First-principles data

| compound | space group | case | method | remark | result |
|---|---|---|---|---|---|
| the gas-phase dissociative electron attachment e⁻ + CHI2 → CHI + I⁻ | - | - | ωB97M-V//ωB97X-D3(BJ) | not checked against measurements; a ground state's spin is unsure | thermochemical threshold at 0 K -0.52 eV |
| a-SiO2 with a surface OH coverage of 4.1 per nm² | - | reaction O-H* + MoOF4 → O-MoF4(OH)*, in-plane cell area 1.45 nm² | r²SCAN+rVV10 | one patch of a glass that a learned potential made; the slab has a lower form | Bader charge of the reacting Mo atom at the transition state 3.10 e |
| H3PO4-induced splitting of Si(CH3)(OH)2-NHSiH3 (SiCN model cluster) at its Si–N bond under aqueous conditions | - | 3 additional explicit water molecules, 1 M etchant, associative mechanism | ωB97M-V/SMD//B3LYP-D4 | this method missed its lab check; ωB97M-V's Si-N barriers are far below those from measured etch rates | Gibbs free energy barrier at 25 °C (largest rise from the reactants or any preceding minimum) 43.7 kJ/mol; log10 of the Eyring rate constant per bond (s⁻¹) at 25 °C and 1 M etchant 5.1; log10 of the bimolecular Eyring rate constant per bond (L mol⁻¹ s⁻¹, 25 °C, dilute limit) 5.1 |
| a-In–Ga–Zn–O with cation ratio In:Ga:Zn = 1:1:2 | - | 11 O atoms (those within 4 Å of the defect) at an O vacancy (charge 0; the missing O was bonded to 2 In and 2 Zn; nearest metals Zn at 1.7 Å, In at 1.8 Å, In at 2.5 Å, Zn at 2.6 Å and Zn at 3.5 Å) | r²SCAN | not checked against measurements; a learned potential made the glass | mean initial-state O 1s core-level shift (CLS) in binding energy vs. the same atoms without the defect -0.03 eV |
| β-Si3N4(0001) with 6.0 OH and 6.0 NH per nm² | - | inhibitor layer of bis(dimethylamino)dimethylsilane (bound by SiMe2(NMe2)2 + H* → SiC4H12N* + C2H7N), 1.50 nm² cell | rev-vdW-DF2//r²SCAN+rVV10 | r2SCAN+rVV10 missed its lab check on layers' densities and losses; the slab has a lower form | saturation coverage, until sites run out or further molecules gain over 0.6 eV less than the first 2.0 molecules per nm² |
| cubic BAs | F-43m | As on B's site, in its lowest form at each charge | DD-r²SCAN | not checked against measurements | relaxation volume ΔV_rel of the 0 charge state 18.0 Å^3; formation energy sensitivity to equibiaxial tensile strain in the (001) plane for the defect with charge 0, ∂E_form/∂ε -251 meV/%; dE_f/dε (uniaxial stress ∥ [110], tensile ε > 0, q = 0) -124 meV/% |
| the gas-phase ion-pair formation e⁻ + SiMe3(O2CH) → SiMe2(O2CH)⁺ + CH3⁻ + e⁻ | - | - | PBE0-D3(BJ)//ωB97X-D3(BJ) | not checked against measurements | thermochemical threshold at 0 K 9.64 eV |
| InGaZnO4 | P2/m | Ag on Ga's site, Ga and Zn ordered in rows, charge +1, spin 1/2, about Cs symmetry, nucleus: Ag with 5 O at 1.97 to 2.25 Å, part of the defect, 2.25 Å from the atom with the most spin | HSE06 | - | N↑ − N↓ in the atom's Voronoi cell 0.132 electrons; spin-up minus spin-down s occupation in the atom's PAW sphere -0.004 electrons; PAW-sphere p spin population of the atom 0.003 electrons; N_d↑ − N_d↓ in the atom's PAW sphere 0.130 electrons; atomic f spin population ρ_f (PAW sphere) 0.001 electrons |